Simulation summary

When a regular As-As bond near the interface of Al2O3 on As-terminated In0.5Ga0.5As(001) (1.2 Å into the In0.5Ga0.5As from interface 1, the upper As-terminated (001) face of In0.5Ga0.5As against Al2O3, total charge 0, reaction: among the atoms of As-As + H2, a step that breaks As-As and H-H and forms As-H and As-H) is calculated with HISS (remark: one path at one site in one model; a more direct path may be much lower; not checked against measurements), the energy at the top of the minimum-energy path relative to the unreacted neutral site and isolated H<sub>2</sub> is 1.32 eV. When an O vacancy near the interface of amorphous Al<sub>2</sub>O<sub>3</sub> on the (001) surface of bixbyite In<sub>2</sub>O<sub>3</sub> (0.1 Å into the bixbyite In2O3 from interface 2, total charge 0, reaction: the O vacancy + H2 → 2 H on its cations) is calculated with r2SCAN (remark: one path at one site in one model; may include a change elsewhere in the stack; more than one step, with one saddle converged; not checked against measurements), the energy at the top of the minimum-energy path relative to the unreacted neutral site and isolated H<sub>2</sub> is 1.83 eV. We ran r2SCAN on an O vacancy near the interface of amorphous HfO2 on amorphous In2O3 (1.0 Å into the amorphous HfO2 from interface 1, total charge 0, reaction: the O vacancy + H2 → 2 H on its cations) (remark: one path at one site in one model; an end point may not be fully relaxed; may include a change elsewhere in the stack; more than one step, with one saddle converged; not checked against measurements) and found that its energy at the top of the minimum-energy path relative to the unreacted neutral site and isolated H<sub>2</sub> is 1.23 eV. When an O vacancy near the interface of amorphous SiO2 on amorphous InGaZnO4 (0.8 Å into the amorphous InGaZnO4 from interface 1, total charge 0, reaction: among the atoms of the O vacancy + H2, a step that breaks Ga-H, In-O, In-O, In-Si and O-H and forms Ga-H, In-O, In-O and Si-H) is calculated with HISS (remark: one path at one site in one model; a more direct path may be much lower; not checked against measurements), the energy at the top of the minimum-energy path relative to the unreacted neutral site and isolated H<sub>2</sub> is 1.11 eV.